When YNi3Al2 in Cmmm is calculated with DFT-PBEsol, the average volume per atom is 15 A^3/atom.